{"formula": "K2Np3VO12", "sg": "C2/m", "xc": "r²SCAN shifted to the HSE06 gap", "index of refraction at 589 nm approximately perpendicular to the bc-plane": 2.12, "refractive index for 589 nm light polarised parallel to the b-axis": 2.14, "589 nm refractive index for polarization 10° off the c-axis": 2.19}
{"formula": "AuCl", "sg": "P42/ncm", "xc": "r²SCAN+rVV10 shifted to the HSE06 gap", "n(E ⊥ c) at 589 nm": 2.48, "index of refraction along c at a wavelength of 589 nm": 2.26}